Simulation summary

## amorphous InGaZnO4, O atom (bonded to 3 In and 1 Zn; 2.62 Å from the defect) at an O vacancy (charge 0; the missing O was bonded to 3 In and 1 Zn; nearest metals In at 1.5 Å, In at 2.0 Å, In at 2.4 Å, Zn at 2.5 Å and Zn at 3.1 Å)
r2SCAN results
remark: not checked against measurements; a learned potential made the glass; with the core hole its sign may differ
ΔEB(O 1s, initial state) with respect to the pristine-film O average: 0.10 eV
initial-state O 1s core-level shift (CLS) from the same atom's binding energy in the pristine structure: 0.23 eV